Calculated properties

- SiC (P63mc, no. 186), cleavage along the (10-10) plane, 4H phase, cut across a 0.89 Å interplanar gap, Si and C in the top layer of each surface: r²SCAN (remark: on a k-mesh that may miss the band edges) calculated energy gap E_g with the separation across the cleavage plane rigidly increased by 0.15 Å 2.59 eV, calculated energy gap E_g with the separation across the cleavage plane rigidly increased by 0.3 Å 2.48 eV, calculated energy gap E_g with the separation across the cleavage plane rigidly increased by 0.45 Å 2.28 eV, calculated energy gap E_g with the separation across the cleavage plane rigidly increased by 0.54 Å 2.12 eV, calculated energy gap E_g with the separation across the cleavage plane rigidly increased by 0.6 Å 2.01 eV, calculated energy gap E_g with the separation across the cleavage plane rigidly increased by 0.8 Å 1.61 eV
- (-212) twinning interface in monoclinic HfO2: r²SCAN (remark: from thin grains and few k-points, so it can be tenths of an eV off; the two grains' band edges are offset, which narrows the gap; may depend on the cell's size) calculated bandgap 4.34 eV